compound & symmetry & case & functional & remark & N(E) within ~0.2 eV of E$_{F}$ [states/eV per atom] \\
\hline
TiHf$_{2}$Te$_{6}$ & C2/m, no. 12 & - & optB88-vdW & - & 0.312 \\
CoIrTa & P6$_{3}$/mmc, no. 194 & (10$\bar{1}$0)-oriented surface, 7.3 Å film & HISS+SOC & - & 0.173 \\
Nb$_{2}$Ti$_{5}$ & C2/c, no. 15 & (001)-oriented surface, 13.4 Å film & hybrid DFT (HSE06) & - & 0.854 \\
Pt$_{2}$Ta & I4/mmm, no. 139 & (001)-oriented surface, 8.4 Å film & hybrid DFT (HSE06) & - & 0.661 \\
NbPtAu & Cmcm & (001) surface, 4.6 Å film & DFT (PBEsol) & - & 0.935 \\
CdSnZn2Te4 & C2/m & - & DFT (r2SCAN) & - & 0.143 \\
In$_{4}$Sr$_{3}$Ge$_{2}$ & C2/m, no. 12 & (010)-oriented surface, 4.6 Å film & hybrid DFT (HSE06) & - & 0.651 \\
Ag$_{3}$Au$_{2}$ & R$\bar{3}$m, no. 166 & (0001)-oriented surface, 11.8 Å film & SCAN+rVV10 & - & 0.276 \\
WMg$_{3}$N$_{3}$ & Cmcm, no. 63 & (001)-oriented surface, 6.6 Å film & DFT (r2SCAN) & - & 0.236 \\
Al$_{2}$Cu$_{4}$Zr$_{3}$ & C2/m, no. 12 & (001)-oriented surface, 14.1 Å film & DFT (r2SCAN) & - & 0.784 \\
In$_{4}$Mg$_{4}$Ba$_{5}$ & C2/m, no. 12 & (101)-oriented surface, 9.4 Å film & DFT (r2SCAN) & doubtful: the cells may differ in a second way, such as a distortion that only some of them made, so their differences needn't come from the stated change & 0.593 \\
AuRh$_{2}$La$_{2}$ & P4/mbm, no. 127 & (100)-oriented surface, 11.1 Å film & N12 & - & 0.510 \\